DFT results

We ran RPBE on r2SCAN geometries on cobalt diffusing by the vacancy mechanism in Hf (space group P6_3/mmc, No. 194) (substitutional on the Hf site, paired with V_Hf) (remark: the same calculation in r2SCAN missed its lab check on differences between solutes; a lower path may be missing; may be too low, as another hop didn't converge) and found that its activation energy of diffusion with equilibrium vacancies is 2.85 eV and its Q at fixed vacancy concentration is 0.61 eV.
We ran PBEsol on the solute Au on the (0001) surface of Ru (space group P63/mmc) (unreconstructed, with the B step (close-packed, with a triangular microfacet), on the vicinal (01-19) surface with terraces 10.5 Å wide on average, between A and B steps in turn, one Au per 8.1 Å of step, with Au as an adatom on the terrace, in an fcc hollow) (remark: converged only to about 0.04 eV) and found that its work function minus that of the bare surface is -0.11 eV.
When wurtzite AlN alloyed with Yb at 33.3% of the cation sites (σ = 0, Al32Yb16N48 SQS (one configuration), homogeneous P reversal, wurtzite → h-BN-like → inverted wurtzite) is calculated with r2SCAN+rVV10, the average anion displacement relative to the cations is 1.095 Å and the effective charge per anion over the polarization reversal path is -3.00 e.
When layered hexagonal (held flat) AlN with Lu on 8.33% of the cation sites (clamped to the wurtzite phase's (0001) plane at +3% biaxial strain, one quasi-random Al44Lu4N48 cell) is calculated with r2SCAN+rVV10, the ECN(Al) is 4.1, the average length of bonds to Al is 1.903 Å, the ECN(Lu) is 4.7, the average length of bonds to Lu is 2.134 Å, the ECN(N) is 4.0 and the average length of bonds to N is 1.913 Å.
When the gas-phase DEA reaction SnOCl2 + e⁻ → SnOCl + Cl⁻ is calculated with B2GP-PLYP-D3(BJ)//ωB97X-D3(BJ) (remark: not checked against measurements), the 0 K thermochemical threshold energy is -0.63 eV.
When the reaction BH3(g) → BH2* + H* (dissociative adsorption) at the two atoms of one dimer (bare Si and bare Si) on clean Si(001)-2×1 with a single C atom immediately beneath the site (surface cell area 2.36 nm²) is calculated with transition-state theory on HSE06-D3(BJ)//r2SCAN+rVV10 (remark: r2SCAN+rVV10 missed its lab check on barriers), the log10 of the rate constant in s⁻¹ from the adsorbed state at 400 °C is 11.5, the log10 of the rate constant in s⁻¹ from the adsorbed state at 600 °C is 11.8, the log10 of the rate constant in s⁻¹ from the adsorbed state at 800 °C is 12.0 and the log10 of the rate constant in s⁻¹ from the adsorbed state at 1000 °C is 12.1.
When the gas-phase reaction WO2I → WO2 + I is calculated with RPBE//PBE0-D3(BJ) (remark: not checked against measurements), the ΔH_rxn at 298 K is 302.1 kJ mol⁻¹.
When layered hexagonal GaN alloyed with Zn and Ti (16.7% and 16.7% of the cation sublattice, respectively), flat layers imposed (zero pressure, one Ga32Zn8Ti8N48 SQS) is calculated with HSE06 on r2SCAN+rVV10 geometries (remark: not checked against measurements), the energy relative to the wurtzite phase is 312.4 meV per formula unit.